Simulation summary

1. bare Cu(111) versus hydroxylated monoclinic HfO2(-111), with 2.3 terminal OH and 2.3 bridging OH per nm², initial uptake of tetrakis(ethylmethylamido)hafnium with no inhibitor, under 10 Pa of precursor: transition-state theory on optB88-vdW//r²SCAN+rVV10 (no better than guessing on published processes) (remark: r2SCAN+rVV10 missed its lab check on sticking probabilities; first steps on ideal surfaces, not a film's selectivity; this approach missed its lab check on selectivity; uptake on Cu(111) may be too high) log10 of the uptake rate on Cu(111) over that on crystalline HfO2 (150 °C) 0.0, log10 of the uptake rate on Cu(111) over that on crystalline HfO2 (250 °C) 0.0, log10 of the uptake rate on Cu(111) over that on crystalline HfO2 (350 °C) -0.3